Calculated properties

Formula & Space group & System & Method & Result \\
\hline
ScGa4AlN6 & P3m1 & - & GGA-PBEsol & directional harmonic mean hole mass ⟨1/m$_h$*⟩⁻¹ 0.641 m0; arithmetic mean of the Voigt and Reuss shear moduli 68.30 GPa; Hill Young's modulus E$_H$ 181.8 GPa; elastic stiffness constant C$_{11}$ 323.5 GPa; elastic stiffness constant C$_{12}$ 120.3 GPa \\
cubic S3 Se1 Sr4 & No. 221 & - & HSE06+BSE & n at 589 nm including e–h interaction 2.428 \\
orthorhombic Al2 As1 Ga1 In1 Sb3 & No. 38 & cell parameters taken from Al$_2$InGaPSb$_3$ & r2SCAN meta-GGA & avg. NN distance r$_{NN}$ 2.599 Å; mean bond length between the As site and its 4 nearest neighbours 2.552 Å \\
orthorhombic Ge4 Hf1 Ti1 & No. 38 & - & HSE06 hybrid DFT & calculated E$_{gap}$ 0.0 eV \\